First-principles data

DFT (r2SCAN) predicts that Li2CaTiO4 (space group P3_121) has a density of 2.92 g/cm³, an E_compound − E_competing phases of 46 meV per atom and a cohesive energy per atom of 5.57 eV atom⁻¹.
DFT (r2SCAN) gives Ba2MgF6 (space group Cmce) a density of 5.14 g/cm³ and a cohesive energy per atom of 5.30 eV atom⁻¹.
r²SCAN+rVV10 gives BaTeI (space group P4/nmm) a density of 5.64 g/cm³, a cohesive energy per atom of 3.79 eV atom⁻¹ and a DOS at EF of 0.172 per eV per atom.
DFT (r2SCAN) gives YThPt2Ge4 (space group Immm) a density of 10.58 g/cm³, an E_compound − E_competing phases of -29 meV per atom, a cohesive energy per atom of 5.56 eV atom⁻¹ and a DOS at EF of 0.24 per eV per atom.